Computed values

According to HSE06, orthorhombic LaGaAl (Amm2) has a calculated band gap of 0.0 eV.
At the r2SCAN level, rhombohedral Si5C2Ge3 (R3m) (under 2 GPa pressure) shows a calculated band gap of 0.0 eV.
At the PET-OMat-S+D3(BJ) (machine-learned potential) level, monoclinic Au2N2C2SO (Pm) shows a lowest optical phonon at the zone centre (negative if imaginary) of 63.79 cm⁻¹.
According to r2SCAN, orthorhombic In6PSb5 (C222) (under 1 GPa pressure) has a lattice constant a of 6.403 Å, a lattice constant b of 19.18 Å, a lattice constant c of 6.405 Å, a density of 5.610 g/cm³, a mean distance to the nearest neighbour of 2.716 Å and a shortest distance from In to its first shell of neighbours of 2.594 Å.